Crystal & Space group & System & Method & Remark & Result \\
\hline
SnCuRhTi & F4̄3m & (110) surface plane, 8.8 Å thick & optB86b-vdW & doubtful: it includes the strain energy of another functional's geometry & γ_surf 1.6 J m-2 \\
Sn₂Ti₂TaSe₁₀ & P3m1 & - & r2SCAN+D3(BJ)+SOC & - & average DOS within approximately ±0.4 eV of the Fermi level 0.295 states/eV per atom \\
Y4ScS4 & I4/m & (100) surface, 8.4 Å film & HSE06 hybrid DFT & doubtful: it includes the strain energy of another functional's geometry & γ_surf 0.9 J m-2 \\
Mg3Sc3Pd2Au & P-62m & (10-10) surface, 6.2 Å film & TM & doubtful: it includes the strain energy of another functional's geometry & γ_surf 1.5 J m-2 \\
A15 V₃Sb & - & Pb_Sb center, on 1 of 8 sublattice sites & r2SCAN+SOC & - & average DOS within approximately ±0.4 eV of the Fermi level 0.780 states/eV per atom \\
Ga3Al5As8 & Pmm2 & Si substituting for Ga (site 1 of 2), 1 in 6 & HSE06 hybrid DFT & - & calculated largest gap near EF 1.629 eV; calculated HOMO-LUMO gap 0.000 eV \\
Al₆GaPAs₆ & R3m & - & r2SCAN meta-GGA & - & lattice parameter a 3.994 Å; lattice parameter c 68.51 Å \\
Sn₃GaCo₂ & Fmm2 & - & AM05 & doubtful: it includes the strain energy of another functional's geometry & energy relative to the composition-weighted average of CoSn₂ and CoGa₂ in their I4/mcm forms 37.39 meV per atom \\